First-principles data

HSE06+D3 run on As2S3 (diarsenic trisulfide) (space group C2/c), window: 150 450 finished: wavenumber of the most intense Raman band in the 150–450 cm⁻¹ region at the HSE06 level = 357 1/cm, HSE06 Raman efficiency of the most intense line between 150 and 450 cm⁻¹ = 2745.4 10⁻⁹ per cm and steradian, total Raman scattering efficiency in the 150–450 cm⁻¹ range (HSE06, LO modes excluded) = 4617.6 10⁻⁹ per cm and steradian, HSE06 peak area of the strongest Raman mode in the 150–450 cm⁻¹ region, normalized to the area of the entire spectrum = 56 %, maximum phonon frequency ω_max at Γ (HSE06, no NAC) = 412 1/cm